crystal  symmetry  case  functional  remark  surface energy [J/m²]
IrPtSi₂  P2₁/m  (0 1 0) facet, 5.3 Å thick film  MACE-MPA-0 (machine-learned potential)  -  1.78
Al₂NP  P3m1  (112̄0) facet, 3.5 Å thick film  LDA  doubtful: it includes the strain energy of another functional's geometry  0.56
α-RbAlF₄  P4/mbm  (1 0 0) facet, 7.8 Å thick film  PBE  -  0.36
Cu₂Al₃  P3̄m1  (0001) facet, 10.1 Å thick film  EAM (force field)  -  0.99